Simulation summary

rVV10 predicts that ordered AuGaSe1.5S0.5 in Cm has an excess enthalpy over a mechanical mixture of I-42m AuGaSe2 and I-42m AuGaS2 of 0.781 meV per atom.

hybrid DFT (HSE06) gives ordered AuGaSe0.5S1.5 in Cm (remark: doubtful: it includes the strain energy of another functional's geometry) an excess enthalpy over a mechanical mixture of I-42m AuGaSe2 and I-42m AuGaS2 of 1.507 meV per atom.